OsSbP (P2/m), temperature: 300 by Boltzmann equation in PET-MAD, on a structure that the potential relaxed and DFT didn't -> mean lattice thermal conductivity at 300 K by the Boltzmann equation in a learned potential 12.58 W/(m K), lattice thermal conductivity in its best direction at 300 K by the Boltzmann equation in a learned potential 15.20 W/(m K), lattice thermal conductivity in its worst direction at 300 K by the Boltzmann equation in a learned potential 8.66 W/(m K), ratio of the best direction's lattice thermal conductivity to the worst's at 300 K by the Boltzmann equation in a learned potential 1.75, mean lattice thermal conductivity with one isotope of each element at 300 K by the Boltzmann equation in a learned potential 12.71 W/(m K), mean width of the phonons, as a share of their frequency, at 300 K by the Boltzmann equation in a learned potential 0.9 %
NaNbSe2 (P63/mmc), temperature: 300 by Boltzmann equation in PET-MAD (on a structure that the potential relaxed and DFT didn't) -> mean lattice thermal conductivity at 300 K by the Boltzmann equation in a learned potential 6.90 W/(m K), lattice thermal conductivity in its best direction at 300 K by the Boltzmann equation in a learned potential 8.60 W/(m K), lattice thermal conductivity in its worst direction at 300 K by the Boltzmann equation in a learned potential 3.50 W/(m K), ratio of the best direction's lattice thermal conductivity to the worst's at 300 K by the Boltzmann equation in a learned potential 2.48, mean lattice thermal conductivity with one isotope of each element at 300 K by the Boltzmann equation in a learned potential 7.00 W/(m K), mean width of the phonons, as a share of their frequency, at 300 K by the Boltzmann equation in a learned potential 1.2 %
ordered Ge0.25Si0.75 (I-42d, tetragonal), temperature: 300 by Boltzmann equation in PET-OMAD (on a structure that the potential relaxed and DFT didn't) -> mean lattice thermal conductivity at 300 K by the Boltzmann equation in a learned potential 53.20 W/(m K), lattice thermal conductivity in its best direction at 300 K by the Boltzmann equation in a learned potential 54.00 W/(m K), lattice thermal conductivity in its worst direction at 300 K by the Boltzmann equation in a learned potential 51.6 W/(m K), ratio of the best direction's lattice thermal conductivity to the worst's at 300 K by the Boltzmann equation in a learned potential 1.05, mean lattice thermal conductivity with one isotope of each element at 300 K by the Boltzmann equation in a learned potential 57.00 W/(m K), mean width of the phonons, as a share of their frequency, at 300 K by the Boltzmann equation in a learned potential 0.5 %; vs experiment: Ge0.25Si0.75 (alloy, amorphous): thermal conductivity 0.76 W/(m K) (film, differential 3-omega)
Lu2HgS4 (Fd-3m), temperature: 300 by Boltzmann equation in PET-MAD, on a structure that the potential relaxed and DFT didn't -> mean lattice thermal conductivity at 300 K by the Boltzmann equation in a learned potential 1.57 W/(m K), lattice thermal conductivity in its best direction at 300 K by the Boltzmann equation in a learned potential 1.57 W/(m K), lattice thermal conductivity in its worst direction at 300 K by the Boltzmann equation in a learned potential 1.57 W/(m K), ratio of the best direction's lattice thermal conductivity to the worst's at 300 K by the Boltzmann equation in a learned potential 1.00, mean lattice thermal conductivity with one isotope of each element at 300 K by the Boltzmann equation in a learned potential 1.58 W/(m K), mean width of the phonons, as a share of their frequency, at 300 K by the Boltzmann equation in a learned potential 3.1 %
Br4 Cd1 La2 Se2 (C2/m, monoclinic), temperature: 300 by Boltzmann equation in PET-MAD, on a structure that the potential relaxed and DFT didn't -> mean lattice thermal conductivity at 300 K by the Boltzmann equation in a learned potential 1.24 W/(m K), lattice thermal conductivity in its best direction at 300 K by the Boltzmann equation in a learned potential 1.66 W/(m K), lattice thermal conductivity in its worst direction at 300 K by the Boltzmann equation in a learned potential 0.88 W/(m K), ratio of the best direction's lattice thermal conductivity to the worst's at 300 K by the Boltzmann equation in a learned potential 1.89, mean lattice thermal conductivity with one isotope of each element at 300 K by the Boltzmann equation in a learned potential 1.25 W/(m K), mean width of the phonons, as a share of their frequency, at 300 K by the Boltzmann equation in a learned potential 3.1 %
Bi1 Ni1 Sc1 (F-43m, cubic), temperature: 300 by Boltzmann equation in PET-OMat (on a structure that the potential relaxed and DFT didn't) -> mean lattice thermal conductivity at 300 K by the Boltzmann equation in a learned potential 9.50 W/(m K), lattice thermal conductivity in its best direction at 300 K by the Boltzmann equation in a learned potential 9.50 W/(m K), lattice thermal conductivity in its worst direction at 300 K by the Boltzmann equation in a learned potential 9.50 W/(m K), ratio of the best direction's lattice thermal conductivity to the worst's at 300 K by the Boltzmann equation in a learned potential 1.00, mean lattice thermal conductivity with one isotope of each element at 300 K by the Boltzmann equation in a learned potential 9.60 W/(m K), mean width of the phonons, as a share of their frequency, at 300 K by the Boltzmann equation in a learned potential 0.5 %
Ba1 Cl3 Na1 (Pnma, orthorhombic), temperature: 300 by Boltzmann equation in PET-MAD, on a structure that the potential relaxed and DFT didn't -> mean lattice thermal conductivity at 300 K by the Boltzmann equation in a learned potential 0.72 W/(m K), lattice thermal conductivity in its best direction at 300 K by the Boltzmann equation in a learned potential 0.80 W/(m K), lattice thermal conductivity in its worst direction at 300 K by the Boltzmann equation in a learned potential 0.58 W/(m K), ratio of the best direction's lattice thermal conductivity to the worst's at 300 K by the Boltzmann equation in a learned potential 1.38, mean lattice thermal conductivity with one isotope of each element at 300 K by the Boltzmann equation in a learned potential 0.72 W/(m K), mean width of the phonons, as a share of their frequency, at 300 K by the Boltzmann equation in a learned potential 6.1 %
Hf1 Hg1 Na2 O4 (P2/c, monoclinic), temperature: 300 by Boltzmann equation in PET-MAD, on a structure that the potential relaxed and DFT didn't -> mean lattice thermal conductivity at 300 K by the Boltzmann equation in a learned potential 1.96 W/(m K), lattice thermal conductivity in its best direction at 300 K by the Boltzmann equation in a learned potential 2.31 W/(m K), lattice thermal conductivity in its worst direction at 300 K by the Boltzmann equation in a learned potential 1.75 W/(m K), ratio of the best direction's lattice thermal conductivity to the worst's at 300 K by the Boltzmann equation in a learned potential 1.32, mean lattice thermal conductivity with one isotope of each element at 300 K by the Boltzmann equation in a learned potential 1.96 W/(m K), mean width of the phonons, as a share of their frequency, at 300 K by the Boltzmann equation in a learned potential 6.2 %
B1 Ba1 Ga1 O4 (P-6, hexagonal), temperature: 300 by Boltzmann equation in PET-OMat (on a structure that the potential relaxed and DFT didn't) -> mean lattice thermal conductivity at 300 K by the Boltzmann equation in a learned potential 2.70 W/(m K), lattice thermal conductivity in its best direction at 300 K by the Boltzmann equation in a learned potential 3.70 W/(m K), lattice thermal conductivity in its worst direction at 300 K by the Boltzmann equation in a learned potential 2.10 W/(m K), ratio of the best direction's lattice thermal conductivity to the worst's at 300 K by the Boltzmann equation in a learned potential 1.74, mean lattice thermal conductivity with one isotope of each element at 300 K by the Boltzmann equation in a learned potential 2.70 W/(m K), mean width of the phonons, as a share of their frequency, at 300 K by the Boltzmann equation in a learned potential 5.6 %
Na2 Nb2 S3 Te1 (Pm, monoclinic), temperature: 300 by Boltzmann equation in PET-MAD, on a structure that the potential relaxed and DFT didn't -> mean lattice thermal conductivity at 300 K by the Boltzmann equation in a learned potential 5.20 W/(m K), lattice thermal conductivity in its best direction at 300 K by the Boltzmann equation in a learned potential 8.27 W/(m K), lattice thermal conductivity in its worst direction at 300 K by the Boltzmann equation in a learned potential 1.55 W/(m K), ratio of the best direction's lattice thermal conductivity to the worst's at 300 K by the Boltzmann equation in a learned potential 5.34, mean lattice thermal conductivity with one isotope of each element at 300 K by the Boltzmann equation in a learned potential 5.25 W/(m K), mean width of the phonons, as a share of their frequency, at 300 K by the Boltzmann equation in a learned potential 1.4 %
Cs1 Sb2 Zn2 (C2/m, monoclinic), temperature: 300 by Boltzmann equation in PET-MAD, on a structure that the potential relaxed and DFT didn't -> mean lattice thermal conductivity at 300 K by the Boltzmann equation in a learned potential 0.67 W/(m K), lattice thermal conductivity in its best direction at 300 K by the Boltzmann equation in a learned potential 1.29 W/(m K), lattice thermal conductivity in its worst direction at 300 K by the Boltzmann equation in a learned potential 0.29 W/(m K), ratio of the best direction's lattice thermal conductivity to the worst's at 300 K by the Boltzmann equation in a learned potential 4.50, mean lattice thermal conductivity with one isotope of each element at 300 K by the Boltzmann equation in a learned potential 0.68 W/(m K), mean width of the phonons, as a share of their frequency, at 300 K by the Boltzmann equation in a learned potential 4.8 %
O5 Pd1 Sr4 (C2/c, monoclinic), temperature: 300 by Boltzmann equation in PET-MAD, on a structure that the potential relaxed and DFT didn't -> mean lattice thermal conductivity at 300 K by the Boltzmann equation in a learned potential 3.74 W/(m K), lattice thermal conductivity in its best direction at 300 K by the Boltzmann equation in a learned potential 3.96 W/(m K), lattice thermal conductivity in its worst direction at 300 K by the Boltzmann equation in a learned potential 3.51 W/(m K), ratio of the best direction's lattice thermal conductivity to the worst's at 300 K by the Boltzmann equation in a learned potential 1.13, mean lattice thermal conductivity with one isotope of each element at 300 K by the Boltzmann equation in a learned potential 3.76 W/(m K), mean width of the phonons, as a share of their frequency, at 300 K by the Boltzmann equation in a learned potential 3.4 %
Li2 Mo4 N8 Zn3 (P-3m1, trigonal), temperature: 300 by Boltzmann equation in PET-MAD, on a structure that the potential relaxed and DFT didn't -> mean lattice thermal conductivity at 300 K by the Boltzmann equation in a learned potential 23.78 W/(m K), lattice thermal conductivity in its best direction at 300 K by the Boltzmann equation in a learned potential 34.10 W/(m K), lattice thermal conductivity in its worst direction at 300 K by the Boltzmann equation in a learned potential 3.12 W/(m K), ratio of the best direction's lattice thermal conductivity to the worst's at 300 K by the Boltzmann equation in a learned potential 10.92, mean lattice thermal conductivity with one isotope of each element at 300 K by the Boltzmann equation in a learned potential 28.40 W/(m K), mean width of the phonons, as a share of their frequency, at 300 K by the Boltzmann equation in a learned potential 0.6 %
Bi6 O12 Te1 (R-3, rhombohedral), temperature: 300 by Boltzmann equation in PET-MAD, on a structure that the potential relaxed and DFT didn't -> mean lattice thermal conductivity at 300 K by the Boltzmann equation in a learned potential 2.26 W/(m K), lattice thermal conductivity in its best direction at 300 K by the Boltzmann equation in a learned potential 3.34 W/(m K), lattice thermal conductivity in its worst direction at 300 K by the Boltzmann equation in a learned potential 1.73 W/(m K), ratio of the best direction's lattice thermal conductivity to the worst's at 300 K by the Boltzmann equation in a learned potential 1.93, mean lattice thermal conductivity with one isotope of each element at 300 K by the Boltzmann equation in a learned potential 2.27 W/(m K), mean width of the phonons, as a share of their frequency, at 300 K by the Boltzmann equation in a learned potential 3.4 %
Br2 Cl2 Hf1 Zr1 (P-6m2, hexagonal), temperature: 300 by Boltzmann equation in PET-MAD (on a structure that the potential relaxed and DFT didn't) -> mean lattice thermal conductivity at 300 K by the Boltzmann equation in a learned potential 17.70 W/(m K), lattice thermal conductivity in its best direction at 300 K by the Boltzmann equation in a learned potential 26.30 W/(m K), lattice thermal conductivity in its worst direction at 300 K by the Boltzmann equation in a learned potential 0.50 W/(m K), ratio of the best direction's lattice thermal conductivity to the worst's at 300 K by the Boltzmann equation in a learned potential 53.68, mean lattice thermal conductivity with one isotope of each element at 300 K by the Boltzmann equation in a learned potential 18.80 W/(m K), mean width of the phonons, as a share of their frequency, at 300 K by the Boltzmann equation in a learned potential 0.6 %
Ag1 K1 O1 (I4/mmm, tetragonal), temperature: 300 by Boltzmann equation in PET-MAD, on a structure that the potential relaxed and DFT didn't -> mean lattice thermal conductivity at 300 K by the Boltzmann equation in a learned potential 2.48 W/(m K), lattice thermal conductivity in its best direction at 300 K by the Boltzmann equation in a learned potential 2.64 W/(m K), lattice thermal conductivity in its worst direction at 300 K by the Boltzmann equation in a learned potential 2.15 W/(m K), ratio of the best direction's lattice thermal conductivity to the worst's at 300 K by the Boltzmann equation in a learned potential 1.23, mean lattice thermal conductivity with one isotope of each element at 300 K by the Boltzmann equation in a learned potential 2.49 W/(m K), mean width of the phonons, as a share of their frequency, at 300 K by the Boltzmann equation in a learned potential 2.4 %
Bi1 O4 P1 (P3121, trigonal), temperature: 300 by Boltzmann equation in PET-MAD, on a structure that the potential relaxed and DFT didn't -> mean lattice thermal conductivity at 300 K by the Boltzmann equation in a learned potential 1.09 W/(m K), lattice thermal conductivity in its best direction at 300 K by the Boltzmann equation in a learned potential 1.69 W/(m K), lattice thermal conductivity in its worst direction at 300 K by the Boltzmann equation in a learned potential 0.79 W/(m K), ratio of the best direction's lattice thermal conductivity to the worst's at 300 K by the Boltzmann equation in a learned potential 2.15, mean lattice thermal conductivity with one isotope of each element at 300 K by the Boltzmann equation in a learned potential 1.09 W/(m K), mean width of the phonons, as a share of their frequency, at 300 K by the Boltzmann equation in a learned potential 6.4 %
F1 La1 O1 (P4/nmm, tetragonal), temperature: 300 by Boltzmann equation in PET-MAD, on a structure that the potential relaxed and DFT didn't -> mean lattice thermal conductivity at 300 K by the Boltzmann equation in a learned potential 7.56 W/(m K), lattice thermal conductivity in its best direction at 300 K by the Boltzmann equation in a learned potential 8.83 W/(m K), lattice thermal conductivity in its worst direction at 300 K by the Boltzmann equation in a learned potential 5.03 W/(m K), ratio of the best direction's lattice thermal conductivity to the worst's at 300 K by the Boltzmann equation in a learned potential 1.76, mean lattice thermal conductivity with one isotope of each element at 300 K by the Boltzmann equation in a learned potential 7.56 W/(m K), mean width of the phonons, as a share of their frequency, at 300 K by the Boltzmann equation in a learned potential 2.3 %
ordered Ge0.5Si0.5 (P-6m2, hexagonal), temperature: 300 by Boltzmann equation in PET-MAD, on a structure that the potential relaxed and DFT didn't -> mean lattice thermal conductivity at 300 K by the Boltzmann equation in a learned potential 37.56 W/(m K), lattice thermal conductivity in its best direction at 300 K by the Boltzmann equation in a learned potential 46.27 W/(m K), lattice thermal conductivity in its worst direction at 300 K by the Boltzmann equation in a learned potential 20.13 W/(m K), ratio of the best direction's lattice thermal conductivity to the worst's at 300 K by the Boltzmann equation in a learned potential 2.30, mean lattice thermal conductivity with one isotope of each element at 300 K by the Boltzmann equation in a learned potential 41.58 W/(m K), mean width of the phonons, as a share of their frequency, at 300 K by the Boltzmann equation in a learned potential 0.4 %
C1 N2 Zn1 (Cmc21, orthorhombic), temperature: 300 by Boltzmann equation in PET-MAD (on a structure that the potential relaxed and DFT didn't) -> mean lattice thermal conductivity at 300 K by the Boltzmann equation in a learned potential 9.60 W/(m K), lattice thermal conductivity in its best direction at 300 K by the Boltzmann equation in a learned potential 11.50 W/(m K), lattice thermal conductivity in its worst direction at 300 K by the Boltzmann equation in a learned potential 7.50 W/(m K), ratio of the best direction's lattice thermal conductivity to the worst's at 300 K by the Boltzmann equation in a learned potential 1.53, mean lattice thermal conductivity with one isotope of each element at 300 K by the Boltzmann equation in a learned potential 9.80 W/(m K), mean width of the phonons, as a share of their frequency, at 300 K by the Boltzmann equation in a learned potential 2.7 %
B1 NaBr, temperature: 300 by Boltzmann equation in PET-MAD, on a structure that the potential relaxed and DFT didn't -> mean lattice thermal conductivity at 300 K by the Boltzmann equation in a learned potential 2.83 W/(m K), lattice thermal conductivity in its best direction at 300 K by the Boltzmann equation in a learned potential 2.83 W/(m K), lattice thermal conductivity in its worst direction at 300 K by the Boltzmann equation in a learned potential 2.83 W/(m K), ratio of the best direction's lattice thermal conductivity to the worst's at 300 K by the Boltzmann equation in a learned potential 1.00, mean lattice thermal conductivity with one isotope of each element at 300 K by the Boltzmann equation in a learned potential 2.85 W/(m K), mean width of the phonons, as a share of their frequency, at 300 K by the Boltzmann equation in a learned potential 5.8 %; vs experiment: thermal conductivity 2.5 W/(m K) (polycrystal, 273 K, pressed at 8000 atm)
Ge1 I2 La2 (R-3m, rhombohedral), temperature: 300 by Boltzmann equation in PET-MAD (on a structure that the potential relaxed and DFT didn't) -> mean lattice thermal conductivity at 300 K by the Boltzmann equation in a learned potential 3.00 W/(m K), lattice thermal conductivity in its best direction at 300 K by the Boltzmann equation in a learned potential 4.40 W/(m K), mean lattice thermal conductivity with one isotope of each element at 300 K by the Boltzmann equation in a learned potential 3.00 W/(m K), mean width of the phonons, as a share of their frequency, at 300 K by the Boltzmann equation in a learned potential 1.3 %, free path beyond which half of the heat is carried at 300 K by the Boltzmann equation in a learned potential 39.0 nm
O8 Pt3 Zn2 (R-3m, rhombohedral), temperature: 300 by Boltzmann equation in PET-MAD, on a structure that the potential relaxed and DFT didn't -> mean lattice thermal conductivity at 300 K by the Boltzmann equation in a learned potential 23.93 W/(m K), lattice thermal conductivity in its best direction at 300 K by the Boltzmann equation in a learned potential 32.48 W/(m K), lattice thermal conductivity in its worst direction at 300 K by the Boltzmann equation in a learned potential 6.83 W/(m K), ratio of the best direction's lattice thermal conductivity to the worst's at 300 K by the Boltzmann equation in a learned potential 4.76, mean lattice thermal conductivity with one isotope of each element at 300 K by the Boltzmann equation in a learned potential 24.34 W/(m K), mean width of the phonons, as a share of their frequency, at 300 K by the Boltzmann equation in a learned potential 1.3 %
Ca1 S4 Sc2 (C2/m, monoclinic), temperature: 300 by Boltzmann equation in PET-MAD, on a structure that the potential relaxed and DFT didn't -> mean lattice thermal conductivity at 300 K by the Boltzmann equation in a learned potential 4.15 W/(m K), lattice thermal conductivity in its best direction at 300 K by the Boltzmann equation in a learned potential 6.93 W/(m K), lattice thermal conductivity in its worst direction at 300 K by the Boltzmann equation in a learned potential 1.54 W/(m K), ratio of the best direction's lattice thermal conductivity to the worst's at 300 K by the Boltzmann equation in a learned potential 4.50, mean lattice thermal conductivity with one isotope of each element at 300 K by the Boltzmann equation in a learned potential 4.18 W/(m K), mean width of the phonons, as a share of their frequency, at 300 K by the Boltzmann equation in a learned potential 1.4 %
Bi5 In4 Na3 O18 (P3, trigonal), temperature: 300 by Boltzmann equation in PET-MAD, on a structure that the potential relaxed and DFT didn't -> mean lattice thermal conductivity at 300 K by the Boltzmann equation in a learned potential 3.03 W/(m K), mean lattice thermal conductivity with one isotope of each element at 300 K by the Boltzmann equation in a learned potential 3.03 W/(m K), mean width of the phonons, as a share of their frequency, at 300 K by the Boltzmann equation in a learned potential 2.9 %, share of the heat-carrying phonons' scattering that is by four-phonon collisions at 300 K by the Boltzmann equation in a learned potential 5 %, free path beyond which half of the heat is carried at 300 K by the Boltzmann equation in a learned potential 47.2 nm
I1 Li1 Rb2 Te1 (P4/nmm, tetragonal), temperature: 300 by Boltzmann equation in PET-MAD, on a structure that the potential relaxed and DFT didn't -> mean lattice thermal conductivity at 300 K by the Boltzmann equation in a learned potential 0.84 W/(m K), lattice thermal conductivity in its best direction at 300 K by the Boltzmann equation in a learned potential 1.13 W/(m K), lattice thermal conductivity in its worst direction at 300 K by the Boltzmann equation in a learned potential 0.24 W/(m K), ratio of the best direction's lattice thermal conductivity to the worst's at 300 K by the Boltzmann equation in a learned potential 4.67, mean lattice thermal conductivity with one isotope of each element at 300 K by the Boltzmann equation in a learned potential 0.84 W/(m K), mean width of the phonons, as a share of their frequency, at 300 K by the Boltzmann equation in a learned potential 5.0 %
CaBr2 (P21/c), temperature: 300 by Boltzmann equation in PET-MAD, on a structure that the potential relaxed and DFT didn't -> mean lattice thermal conductivity at 300 K by the Boltzmann equation in a learned potential 0.98 W/(m K), lattice thermal conductivity in its best direction at 300 K by the Boltzmann equation in a learned potential 1.10 W/(m K), lattice thermal conductivity in its worst direction at 300 K by the Boltzmann equation in a learned potential 0.86 W/(m K), ratio of the best direction's lattice thermal conductivity to the worst's at 300 K by the Boltzmann equation in a learned potential 1.27, mean lattice thermal conductivity with one isotope of each element at 300 K by the Boltzmann equation in a learned potential 0.99 W/(m K), mean width of the phonons, as a share of their frequency, at 300 K by the Boltzmann equation in a learned potential 5.0 %
half-Heusler NbRuSb (F-43m), temperature: 300 by Boltzmann equation in PET-OMat, on a structure that the potential relaxed and DFT didn't -> mean lattice thermal conductivity at 300 K by the Boltzmann equation in a learned potential 20.72 W/(m K), lattice thermal conductivity in its best direction at 300 K by the Boltzmann equation in a learned potential 20.72 W/(m K), lattice thermal conductivity in its worst direction at 300 K by the Boltzmann equation in a learned potential 20.72 W/(m K), ratio of the best direction's lattice thermal conductivity to the worst's at 300 K by the Boltzmann equation in a learned potential 1.00, mean lattice thermal conductivity with one isotope of each element at 300 K by the Boltzmann equation in a learned potential 21.31 W/(m K), mean width of the phonons, as a share of their frequency, at 300 K by the Boltzmann equation in a learned potential 0.4 %
Ga5 O14 Sm3 Ti1 (P3, trigonal), temperature: 300 by Boltzmann equation in PET-OMat, on a structure that the potential relaxed and DFT didn't -> mean lattice thermal conductivity at 300 K by the Boltzmann equation in a learned potential 1.40 W/(m K), lattice thermal conductivity in its best direction at 300 K by the Boltzmann equation in a learned potential 1.87 W/(m K), lattice thermal conductivity in its worst direction at 300 K by the Boltzmann equation in a learned potential 1.16 W/(m K), ratio of the best direction's lattice thermal conductivity to the worst's at 300 K by the Boltzmann equation in a learned potential 1.61, mean lattice thermal conductivity with one isotope of each element at 300 K by the Boltzmann equation in a learned potential 1.40 W/(m K), mean width of the phonons, as a share of their frequency, at 300 K by the Boltzmann equation in a learned potential 4.1 %
K2 Pd3 Te4 (Fddd, orthorhombic), temperature: 300 by Boltzmann equation in PET-MAD, on a structure that the potential relaxed and DFT didn't -> mean lattice thermal conductivity at 300 K by the Boltzmann equation in a learned potential 0.32 W/(m K), lattice thermal conductivity in its best direction at 300 K by the Boltzmann equation in a learned potential 0.39 W/(m K), lattice thermal conductivity in its worst direction at 300 K by the Boltzmann equation in a learned potential 0.21 W/(m K), ratio of the best direction's lattice thermal conductivity to the worst's at 300 K by the Boltzmann equation in a learned potential 1.88, mean lattice thermal conductivity with one isotope of each element at 300 K by the Boltzmann equation in a learned potential 0.32 W/(m K), mean width of the phonons, as a share of their frequency, at 300 K by the Boltzmann equation in a learned potential 5.6 %
I1 N1 Zr1 (R-3m, rhombohedral), temperature: 300 by Boltzmann equation in PET-MAD, on a structure that the potential relaxed and DFT didn't -> mean lattice thermal conductivity at 300 K by the Boltzmann equation in a learned potential 12.32 W/(m K), mean lattice thermal conductivity with one isotope of each element at 300 K by the Boltzmann equation in a learned potential 12.40 W/(m K), mean width of the phonons, as a share of their frequency, at 300 K by the Boltzmann equation in a learned potential 1.4 %, share of the lattice thermal conductivity that is tunnelling between modes at 300 K by the Boltzmann equation in a learned potential 1 %, share of the heat-carrying phonons' scattering that is by four-phonon collisions at 300 K by the Boltzmann equation in a learned potential 6 %, free path beyond which half of the heat is carried at 300 K by the Boltzmann equation in a learned potential 88.5 nm
Mo3 O8 Zn2 (R3m, rhombohedral), temperature: 300 by Boltzmann equation in PET-MAD, on a structure that the potential relaxed and DFT didn't -> mean lattice thermal conductivity at 300 K by the Boltzmann equation in a learned potential 13.21 W/(m K), lattice thermal conductivity in its best direction at 300 K by the Boltzmann equation in a learned potential 16.60 W/(m K), lattice thermal conductivity in its worst direction at 300 K by the Boltzmann equation in a learned potential 6.42 W/(m K), ratio of the best direction's lattice thermal conductivity to the worst's at 300 K by the Boltzmann equation in a learned potential 2.59, mean lattice thermal conductivity with one isotope of each element at 300 K by the Boltzmann equation in a learned potential 13.54 W/(m K), mean width of the phonons, as a share of their frequency, at 300 K by the Boltzmann equation in a learned potential 1.1 %